First-principles data

1. ZrO$_{2}$ (zirconium(IV) oxide) (Pca2$_{1}$, orthorhombic), ruthenium replacing zirconium (RuZr): DD-RSH-CAM ZPL energy for electron capture by the 0 charge state 3.26 eV, Franck–Condon shift for electron capture at charge 0 1.09 eV, ⟨ħω⟩ (e⁻ capture, initial q = 0) 73 meV, lower bound on the Huang–Rhys factor S for electron capture in charge state 0 14.9, classical energy barrier to non-radiative electron capture by the defect in charge state 0 1.09 eV, peak photon energy emitted if electron capture by the 0 charge state is radiative 2.17 eV
2. zinc-blende Ge$_{0.5}$Si$_{0.5}$, silver replacing germanium (AgGe): r²SCAN with HSE06 band edges ZPL energy for hole capture by the -1 charge state 0.59 eV
3. ordered Hf$_{0.5}$Zr$_{0.5}$O$_{2}$ (P$\bar{1}$, triclinic), antimony replacing hafnium (SbHf), alloy with ordered site occupancies: r²SCAN with HSE06 band edges (remark: this method missed its lab check on levels) ZPL energy for hole capture by the -1 charge state 2.90 eV, E$_{rel}$ (h⁺ capture at q = -1) 0.96 eV, average vibrational quantum for hole capture by a center of charge -1 65 meV, HR factor S, lower limit (h⁺ capture, charge state -1) 14.8, classical nonradiative hole-trapping barrier (defect charge -1 before capture) 0.97 eV, emission bandwidth at 300 K for hole capture by a center of charge -1 0.64 eV
4. t-tellurium, chlorine substitutional (ClTe): HSE06 hybrid DFT (remark: an unsure finite-size correction; a charge may not be stable; this method missed its lab check on levels) ZPL energy for hole capture by the 0 charge state 0.38 eV, E$_{rel}$ (h⁺ capture at q = 0) 0.35 eV, average vibrational quantum for hole capture by a center of charge 0 9 meV, HR factor S, lower limit (h⁺ capture, charge state 0) 37.5, classical nonradiative hole-trapping barrier (defect charge 0 before capture) 0.00 eV
5. B-diniobium pentoxide (C2/c, monoclinic), chromium replacing niobium (CrNb): r²SCAN with HSE06 band edges (remark: a charge may not be stable; this method missed its lab check on levels) ZPL energy for hole capture by the -1 charge state 2.24 eV, E$_{rel}$ (h⁺ capture at q = -1) 0.79 eV, average vibrational quantum for hole capture by a center of charge -1 77 meV, HR factor S, lower limit (h⁺ capture, charge state -1) 10.3, classical nonradiative hole-trapping barrier (defect charge -1 before capture) 0.67 eV, emission bandwidth at 300 K for hole capture by a center of charge -1 0.61 eV
6. rock-salt magnesium monoxide, silver interstitial ($\mathrm{Ag_{i}}$): DD-RSH-CAM (remark: a lower state may be missing; this method missed its lab check on levels) ZPL energy for electron capture by the +2 charge state 6.54 eV, Franck–Condon shift for electron capture at charge +2 1.49 eV, ⟨ħω⟩ (e⁻ capture, initial q = +2) 72 meV, classical energy barrier to non-radiative electron capture by the defect in charge state +2 4.27 eV, peak photon energy emitted if electron capture by the +2 charge state is radiative 5.05 eV, spectral width of the emission at T = 300 K (e⁻ capture, initial q = +2) 0.82 eV
7. diamond cubic Si (Fd-3m), Te on Si's site: HSE06 hybrid DFT (remark: a less sure level) ZPL energy for hole capture by the +1 charge state 0.67 eV, E$_{rel}$ (h⁺ capture at q = +1) 0.09 eV, peak photon energy emitted if hole capture by the +1 charge state is radiative 0.59 eV, emission bandwidth at 300 K for hole capture by a center of charge +1 0.16 eV
8. 3C-carborundum, platinum replacing silicon (PtSi): r²SCAN with HSE06 band edges ZPL energy for electron capture by the +2 charge state 1.32 eV, Franck–Condon shift for electron capture at charge +2 0.30 eV, ⟨ħω⟩ (e⁻ capture, initial q = +2) 85 meV, lower bound on the Huang–Rhys factor S for electron capture in charge state +2 3.5, classical energy barrier to non-radiative electron capture by the defect in charge state +2 0.89 eV, spectral width of the emission at T = 300 K (e⁻ capture, initial q = +2) 0.39 eV